Calculated properties

Compound	Space group	Theory	Remark	Largest spin moment on one atom [μB]
Mn<sub>3</sub>Cd<sub>2</sub>O<sub>8</sub>	C2/m, no. 12	GGA-PBEsol	not the ground state	2.571